DFT results

We ran PBEsol on r2SCAN geometries on tin hopping between interstitial positions in TiB$_2$ (P6/mmm, No. 191) (remark: not checked against measurements) and found that its true interstitial energy above the ground-state configuration on a host lattice site is 2.82 eV.
When Pt migration by the interstitial mechanism in Pd2Si (P-62m) is calculated with r2SCAN meta-GGA (remark: not checked against measurements), the true interstitial energy above the ground-state configuration on a host lattice site is 0.09 eV.